Calculated properties

Calculations on ZrAu₃ (Pmmn) with HSE06 yield a near-Fermi-level density of states (DOS, window half-width ≈ 0.4 eV) of 0.383 states/eV per atom.
Calculations on a Zr₂VCN₂(010) slab (Imm2) (6.7 Å film) with r²SCAN yield a near-Fermi-level density of states (DOS, window half-width ≈ 0.2 eV) of 0.221 states/eV per atom, a spin polarisation near the Fermi level of -14.15 % and a maximum site-projected spin moment of 1.507 μB.
Calculations on the (110) surface of BaCd (Pm-3m) (5.9 Å film) with TASK yield a computed band-gap energy of 0.0 eV.
With HISS, we obtain for an IrAl₂(101̄0) slab (P6̄2m) (6.1 Å film) a computed band-gap energy of 0.0 eV.
With PET-OMat-S (machine-learned potential), we obtain for a Mg₃La₄Sc(110) slab (P4/mmm) (8.2 Å film) a γ_surf of 0.7 J m-2.
With r²SCAN, we obtain for a neutral interstitial nitrogen atom in Ni₄Ga₃Ge (R3) (32-atom cell, from the pure elements) an energy of formation of 3.0 eV.
Calculations on HfPd₄Zn₅ (P4/mmm) with r²SCAN+SOC (remark: doubtful: it includes the strain energy of another functional's geometry) yield a heat of formation of -0.5 eV/atom.
Calculations on IrRhCoNi (R3m) with PBEsol yield a bulk modulus B of 277 GPa.
With HISS, we obtain for TiCu₃ (P6₃/mmc) a near-Fermi-level density of states (DOS, window half-width ≈ 0.4 eV) of 0.626 states/eV per atom.
With AM05, we obtain for Nb₃Ni₂ (I4/mmm) a near-Fermi-level density of states (DOS, window half-width ≈ 0.4 eV) of 0.994 states/eV per atom.
Calculations on PdNb₂Te₆ (C2/m) with r²SCAN yield a near-Fermi-level density of states (DOS, window half-width ≈ 0.4 eV) of 0.310 states/eV per atom.
With r²SCAN, we obtain for a neutral molybdenum vacancy in Ti₄MoRu₃ (P4/mmm) (32-atom cell, from the pure elements) an energy of formation of 1.9 eV.
With HISS, we obtain for a 2D slab of CaSn₂S₅ (Pmmn) (3 layers) an electron effective mass of 0.28 m₀.
Calculations on Re substituting for Mo in MoAl5 (C2/c) (1 in 6) with HSE06 yield a near-Fermi-level density of states (DOS, window half-width ≈ 0.4 eV) of 0.242 states/eV per atom.
With r²SCAN, we obtain for a Ta₂W₅(0001) slab (R3̄m) (19.3 Å film) a work function Φ of 4.2 eV.
Calculations on La₂Pt₃NiIn₂ (P3m1) with PBEsol yield a computed band-gap energy of 0.0 eV.